Computed values

| compound | case | functional | remark | per-bond log10 TST rate (rate in s⁻¹) for 1 M preassociated etchant at T = 80 °C |
|---|---|---|---|---|
| the aqueous cleavage of the Ge-O bond of Ge(OH)F2-OGe(OH)3 (a cluster model of GeO2) by HF with H3O⁺ | 3 further explicit waters, etchant at 1 mol/L, its parts already together, associative path | ωB97M-V/C-PCM//B3LYP-D4 | this method missed its lab check; the change with temperature is unreliable | 3.3 |